Calculated properties

When the recoil ejection of F from the surface of initially bare monoclinic HfO2(-111), then modified (added HF: 0.8 per nm²) (kick along the outward normal to the F atom, which has 2 F-Hf bonds to the surface and lies 0.81 Å below the highest atom, 1.31 nm² cell at 0 K) is calculated with r2SCAN (remark: not checked against measurements), the energy required to fully detach neutral F without re-optimisation of any atomic positions is 7.50 eV. We ran TASK on a regular Si atom (as a self-trapping site) near the interface of HfO2/nitrided SiO2 on Si(001) (2.3 Å into the amorphous SiO2 from interface 1, the upper (001) face of Si against SiO2, at a site bonded to 4 O) (remark: one site in one model; shallow levels aren't counted) and found that its charge state of lowest formation energy over the whole Si band gap is 0.00 e. When one Si atom on free-standing graphene with a four-atom hole (one C and its three neighbours) is calculated with r2SCAN+rVV10 (remark: r2SCAN+rVV10 missed the one such barrier measured; bonds of the sheet break open; only between two bound sites, not for getting free; leaving the opening costs more), the energy barrier from its landing spot through the sheet to the opposite side is 0.72 eV. We ran r2SCAN+rVV10 on the reaction Sn-O + HBr → Sn-Br + H-O of one molecule with one Sn-O bond in SnO₂ (amorphous) (at one 2.17 Å bond picked as typical, with the attacked Sn bonded to 6 O, and the leaving O to 3 Sn at angles of 101° and 106° to the bond, in the product) (remark: a learned potential made the glass; other bonds change too; the molecule falls apart with no barrier) and found that its partial charge of the attacked tin from Bader analysis is 2.43 e, its partial charge (Bader) on the leaving O is -1.31 e, its Bader charge on the Br atom of the molecule is -0.49 e and its partial charge (Bader) on the transferred H is 0.64 e. When defect complex of an oxygen vacancy and an added sulfur atom near the a-SiO₂/a-InGaZnO₄ heterointerface (6.4 Å into the amorphous InGaZnO4 from interface 1) is calculated with HSE06 (remark: one site in one model; the glass itself may hold the carrier; the passivant doesn't stay bonded at the defect; includes a wider rearrangement of the stack; an unsure charge correction; this method missed its lab check), the (+6/+4) charge transition level above the VBM of amorphous InGaZnO₄ is 1.88 eV. We ran HSE06 at r2SCAN's lattice on B on Ga's site next to Mn on Ga's site in wurtzite GaN (P63mc) (charge -1, C1 symmetry, local vibrational mode: the 3rd highest of 7, mostly of atoms other than the defect's B, in a phonon gap) (remark: its lab check passed, but had no case like this) and found that its harmonic frequency is 512 1/cm. We ran HSE06 ΔSCF on r2SCAN+rVV10 geometries on a Cl atom (in Cl3Ti; bonded to Ti; accepting an H bond from S; one of 3 alike) of the adsorbed product of the step S-H* + TiCl4 → S-TiCl3* + HCl on Ge(100)-2×1 surface saturated with H–Ge–Ge–SH dimers, all oriented the same way within a row (coverage 0.78 per nm²) (remark: not checked against measurements; the product may have lower forms; less sure, as electrons probably drifted into a level that the hole pulls down) and found that its Cl 2p3/2 binding energy minus that of Cl bonded to Ti in gaseous TiCl₄ is -1.84 eV. We ran ωB97X-D3(BJ) on the reactant complex (RC) for the ligand-exchange reaction HfHI₃ + AlH₃ → HfH₂I₂ + AlH₂I in the gas phase (singlet) and found that its bond order (Mayer) of the additional H···Al bonding interaction between the reactants is 0.57 and its sum of Hirshfeld atomic charges Σq over the fragment from reactant 1 is -0.13 e.